Ga<sub>3</sub>NAsSb (Imm2, orthorhombic)
functional: MS-PBEl
density of states within about 0.2 eV of the Fermi level: 0.180 states/eV per atom

MgAuZn<sub>2</sub> (I4/mmm, tetragonal)
functional: vdW-DF2
density of states within about 0.2 eV of the Fermi level: 0.223 states/eV per atom
mean Fermi velocity: 10.86 10⁵ m/s

KNi2Sb2P2 (Immm), (100) surface, 15.7 Å film
functional: PBEsol
density of states within about 0.2 eV of the Fermi level: 0.466 states/eV per atom

Ru<sub>2</sub>CoNiAl<sub>4</sub> (I4/mmm, tetragonal)
functional: rev-vdW-DF2
density of states within about 0.2 eV of the Fermi level: 0.497 states/eV per atom